First-principles data

C-type yttria, As_Y defect, substitutional site 8a, coordination number 6 with O ligands, mean bond length at the site 2.28 Å by DD-RSH-CAM (remark: this charge state isn't settled) -> nearest-neighbour As–O distance, charge state -4 2.13 angstrom, off-center displacement of As (charge state -4) 1.28 angstrom
magnesium oxide (MgO) (space group No. 225), As_O defect by DD-RSH-CAM -> nearest-neighbour As–O distance, charge state +7 1.70 angstrom, off-center displacement of As (charge state +7) 2.15 angstrom